Compound; Space group; Theory; Heat of formation [eV atom⁻¹]
tetragonal Al3Ge2; #127; DFT (r2SCAN); 0.3